First-principles data

crystal, space group, case, theory, tensile surface stress averaged over directions [N/m]
CeAu4Si2, Cmmm, "(010) surface, ending in 2 Au over Si", r2SCAN, -0.8